DFT results

When SF6 adsorbed on hydroxylated wurtzite ZnO(0001), with 5.6 bridging OH per nm² (coverage 0.92 per nm², intact) is calculated with HSE06-D3//r2SCAN+rVV10 (remark: not checked against measurements; the slab has an unscreened polarization field), the Ead (negative values indicate attraction to the surface) is -0.28 eV. When aniline adsorbed on Pt(111), with a quarter layer of O in fcc hollows (2×2) (coverage 0.94 per nm², intact) is calculated with r2SCAN+rVV10 (remark: not checked against measurements; a bond of the surface opens), the Ead (negative values indicate attraction to the surface) is -2.03 eV. When Si2Cl6 adsorbed on Si-terminated tetragonal MoSi2(112) precovered with 6.5 Cl per nm² (1.24 nm² cell) is calculated with optB88-vdW//rev-vdW-DF2 (remark: the same calculation in rev-vdW-DF2 missed its lab check on clean surfaces; the surface itself rearranges; may include a further rebuilding of the surface), the adsorption energy, with more negative values meaning stronger binding is -0.72 eV and the E_ads − E_ads(clean surface), positive if weaker is 0.01 eV. We ran HSE06-D3//r2SCAN+rVV10 on SiH3(NiPr2) adsorbed on GaN(0001), with OH on three in four of the top Ga atoms and H2O on the rest (coverage 0.95 per nm², intact) (remark: not checked against measurements; the slab has an unscreened polarization field; the surface is metastable, as it has a lower form) and found that its Ead (negative values indicate attraction to the surface) is -0.58 eV. When NH₃ on Mo(321) with 6.3 preadsorbed Br atoms per nm² (1.11 nm² cell) is calculated with rev-vdW-DF2 (remark: this method missed its lab check on clean surfaces; the layer rearranges into a higher form than its reference, and a lower one may exist), the adsorption energy, with more negative values meaning stronger binding is -1.05 eV and the E_ads − E_ads(clean surface), positive if weaker is 0.14 eV. We ran RPBE-D3//r2SCAN+rVV10 on Sn(NMe2)4 adsorbed on bare monoclinic HfO2(001) (coverage 0.95 per nm², intact) (remark: not checked against measurements; the clean slab may have lower forms) and found that its Ead (negative values indicate attraction to the surface) is -3.63 eV. We ran r2SCAN+rVV10//rev-vdW-DF2 on HCl on the (001) face of Al/Cu-terminated η2-CuAl in the b < c < a setting (remark: the same calculation in rev-vdW-DF2 missed its lab check) and found that its adsorption energy, with more negative values meaning stronger binding is -0.34 eV. We ran rev-vdW-DF2//r2SCAN+rVV10 on pyridine adsorbed on bare tetragonal SrTiO3(001), SrO-ended (coverage 0.83 per nm², intact) (remark: the real surface's reconstruction is left out) and found that its Ead (negative values indicate attraction to the surface) is -0.64 eV.